Simulation summary

According to r²SCAN molecular dynamics, the recoil ejection of H from the surface of Si(110) with one H on every top Si atom and 6.4 per nm² of further H added (T = 0 K, cell area A = 1.25 nm², E_recoil = 4.058 eV, outward and ⊥ surface, outermost H bound to 1 surface Si, single trajectory) has a kinetic energy of H along the surface normal at t = 2.03 fs of 2.92 eV, a kinetic energy of H along the surface normal at t = 4.65 fs of 1.39 eV, a kinetic energy of H along the surface normal at t = 8.53 fs of 0.61 eV and a kinetic energy of H along the surface normal at t = 13.98 fs of 0.30 eV.

At the r²SCAN molecular dynamics level, the recoil ejection of H from the surface of initially bare Ge(100), with buckled dimers (p(2×2)), then modified (added HF: 0.8 per nm²) (kick along the outward normal to the H atom, which has 1 H-Ge bond to the surface and lies 0.14 Å below the highest atom, 1.28 nm² cell at 0 K, one trajectory after a recoil of 3.259 eV) shows a kinetic energy of H along the surface normal at t = 2.29 fs of 2.23 eV, a kinetic energy of H along the surface normal at t = 5.35 fs of 0.95 eV, a kinetic energy of H along the surface normal at t = 9.99 fs of 0.44 eV and a kinetic energy of H along the surface normal at t = 16.61 fs of 0.22 eV.